First-principles data

According to DFT (r2SCAN), the (3 2 1) facet of Ba2AuAs [#225] has a specific surface energy of 0.54 J m⁻². At the DFT (r2SCAN) level, the (1 0 0) facet of HfRe [#221] shows a specific surface energy of 2.87 J m⁻². At the DFT (PBEsol) level, the (001) surface of Ti2TcAl [Pmma] shows a specific surface energy of 1.93 J m⁻². At the DFT (r2SCAN) level, the (1 1 0) facet of AgAl2F7 [#2] shows a specific surface energy of 0.58 J m⁻². At the r2SCAN+rVV10 level, the (0 1 2) facet of cotunnite-type SnCl2 [#62] shows a specific surface energy of 0.25 J m⁻². According to DFT (r2SCAN), the (2 0 -1) facet of CoAlO3 [#12] (no spin) has a specific surface energy of 1.06 J m⁻². At the r2SCAN+rVV10 level, the (001) surface of Cs2AgVTe4 [Fddd] shows a specific surface energy of 0.18 J m⁻². At the r2SCAN+rVV10 level, the (1 0 0) facet of B5AsP4 [#82] shows a specific surface energy of 2.20 J m⁻².